First-principles data

According to HSE06 hybrid DFT, In2Ga2N3As (space group Pmm2) has a bulk modulus of 127 GPa.

According to PET-OMat-S (machine-learned potential), RuZr5 (space group Cmmm) has a bulk modulus of 98 GPa.

At the SevenNet-l3i5 (machine-learned potential) level, InY2O (space group R-3m) shows a bulk modulus of 100 GPa.

According to GGA-PBEsol, La2S2Se (space group Immm) has a bulk modulus of 51 GPa.

At the HSE06 hybrid DFT level, ZnPdPtZr (space group F-43m) shows a bulk modulus of 165 GPa.

At the MACE-MPA-0 (machine-learned potential) level, Zn5AlV2 (space group C222) shows a bulk modulus of 105 GPa.

According to GGA-PBEsol, Mo2Cr2ZrHf (space group Imm2) has a bulk modulus of 202 GPa.

At the MACE-MPA-0+D3(BJ) (machine-learned potential) level, HfZrTi2S8 (space group P3m1) shows a bulk modulus of 42 GPa.

According to HSE06 hybrid DFT, Pd2Sc3Mg (space group P4/mmm) has a bulk modulus of 79 GPa.

According to GGA-PBEsol, Zn2K3RbSe4 (space group Cm) has a bulk modulus of 23 GPa.

According to GGA-PBEsol, Pb3ZrO8 (space group C222) has a bulk modulus of 125 GPa.

According to rVV10, ZnPSeS2 (space group C2/m) has a bulk modulus of 32 GPa.

At the GGA-PBEsol level, Pt5Cd (space group C2/m) shows a bulk modulus of 244 GPa.

At the MACE-MPA-0 (machine-learned potential) level, Pt2PdMnO6 (space group Cmmm) (remark: not the ground state) shows a bulk modulus of 173 GPa.

According to HSE06 hybrid DFT, HgCuZr2 (space group P4/mmm) has a bulk modulus of 110 GPa.

At the PET-OMAD-S (machine-learned potential) level, MoTiZr (space group P3m1) shows a bulk modulus of 128 GPa.

According to GGA-PBEsol, InB4P4Sb (space group I-4) has a bulk modulus of 127 GPa.

According to GGA-PBEsol, Zn4Be2Se2Te3S (space group Cm) has a bulk modulus of 62 GPa.

At the GGA-PBEsol level, LaAu4In2 (space group I4/mmm) shows a bulk modulus of 110 GPa.

According to rVV10, ordered Sn2Te0.5S2.5 (space group Cm) has a bulk modulus of 38 GPa.

According to PET-OMAD-S (machine-learned potential), Mo2TiNb (space group Imm2) has a bulk modulus of 183 GPa.

According to GGA-PBEsol, RbTlO (space group R3m) has a bulk modulus of 28 GPa.

According to MACE-MPA-0 (machine-learned potential), Li2KCsO2 (space group Cm) has a bulk modulus of 27 GPa.

According to GGA-PBEsol, ScAl4Sb3P2 (space group P1) has a bulk modulus of 60 GPa.